Within DFT-r2SCAN, a Zn atom (bonded to 4 O; 3.67 Å from the defect) at an O vacancy (charge +2; the missing O was bonded to 1 In and 3 Zn; nearest metals In at 2.1 Å, Zn at 2.3 Å, Zn at 2.5 Å, Zn at 2.8 Å and Ga at 3.4 Å) in a-In–Ga–Zn–O with cation ratio In:Ga:Zn = 1:1:2 (remark: not checked against measurements; a learned potential made the glass; without the cell's charged background, about 0.2 eV higher per unit of positive charge; with the core hole its sign may differ) is found to have a ΔEB(Zn 1s, initial state) with respect to the pristine-film Zn average of -0.16 eV and an initial-state zinc 1s core-electron binding energy minus that of the same atom without the defect of 0.04 eV.